Computed values

tetragonal CaRh₄Zn₈ [I4/mmm, No. 139] by r2SCAN meta-GGA → ΔH_f -0.43 eV atom⁻¹
monoclinic Ag₂Ba₅Rh [C2/c, No. 15] by r2SCAN meta-GGA → ΔH_f -0.20 eV atom⁻¹
monoclinic Ca₇Ge₂N₉Nb [P2₁/m, No. 11] by r2SCAN meta-GGA → ΔH_f -1.10 eV atom⁻¹
monoclinic C₁₆H₈Br₂O₄ [C2/c, No. 15] by r²SCAN+rVV10 → ΔH_f -0.06 eV atom⁻¹
trigonal K₃O₆RbSe₂ [P-3, No. 147] by r2SCAN meta-GGA → ΔH_f -1.60 eV atom⁻¹
tetragonal Ag₂CdMg₂Sc₂Tl [P-4m2, No. 115] by r2SCAN meta-GGA → ΔH_f -0.28 eV atom⁻¹
triclinic Ag₂Cl₈NbRb [P-1, No. 2] by r²SCAN+rVV10 → ΔH_f -1.35 eV atom⁻¹
orthorhombic AuPZr₃ [Cmcm, No. 63] by r2SCAN meta-GGA → ΔH_f -0.90 eV atom⁻¹
tetragonal CeGa₃Pt [I4mm, No. 107] by r2SCAN meta-GGA → ΔH_f -0.87 eV atom⁻¹
tetragonal CdNaPS₄ [I-4, No. 82] by r²SCAN+rVV10 → ΔH_f -0.69 eV atom⁻¹
BaBe2(AsO4)2 [P-3m1] by r2SCAN meta-GGA → ΔH_f -2.26 eV atom⁻¹
tetragonal Cl₇Cs₂KSr₂ [I4/mmm, No. 139] by r²SCAN+rVV10 → ΔH_f -2.56 eV atom⁻¹